Pt₃CaB₂ in No. 191 by r²SCAN -> minimum principal-axis plasma energy ħω_p,min 3.73 eV, solar absorptivity of a planar surface 37 %, quasi-static Q_LSPR (−ε_1/ε_2) at 800 nm 0.75, reflectance at 800 nm 63 %, daylight transmittance at a film thickness of 10 nm 37 %, polarised reflectance contrast ΔR at 800 nm 35 points